Simulation summary

IrRhPd in P-3m1, trigonal, (10-10) face, 9.4-Å-thick slab; LDA; density of states within about 0.2 eV of the Fermi energy: 1.473 states/eV per atom
Ni3Ge4 in C2/m, monoclinic; r2SCAN; density of states within about 0.2 eV of the Fermi energy: 0.383 states/eV per atom